Compound & Case & Functional & Shortest Si-O distance from the solute [Å] & Bader charge of the Si solute [e] & Voronoi volume of the Si solute [Å³] \\
\hline
monoclinic HfO$_2$ (100) twin boundary, Si on Hf site & most stable site, charge 0, one solute atom per 1.10 nm² & DFT-r2SCAN & 1.64 & 3.28 & 7.5 \\